Calculated properties

cubic IrSbTe (P213, No. 198); the RPA on a reaction (on r2SCAN's orbitals, with some energies from r2SCAN) (remark: with the correction of another form of a product); energy to give off solid Sb by the RPA 1.02 eV per Sb atom
half-Heusler CoTiSb; the RPA on a reaction (on r2SCAN's orbitals); energy to give off solid Sb by the RPA 1.46 eV per Sb atom
arsenopyrite-type RuSbTe; the RPA on a reaction (on r2SCAN's orbitals); energy to give off solid Sb by the RPA 0.52 eV per Sb atom